Crystal, Space group, Case, Method, Remark, Result
BaGaAlTe4, #125, Te_Al defect, r2SCAN+rVV10 with HSE06 band edges, -, unpaired electrons (charge +1) 0.00; unpaired electrons (charge 0) 1; unpaired electrons (charge -1) 0.00
Dy2O3, Ia-3, interstitial W, r2SCAN with HSE06 band edges, further charges may be stable, unpaired electrons (charge +6) 0.00; unpaired electrons (charge +5) 1; unpaired electrons (charge +4) 2; unpaired electrons (charge +3) 3; unpaired electrons (charge +2) 2; unpaired electrons (charge +1) 1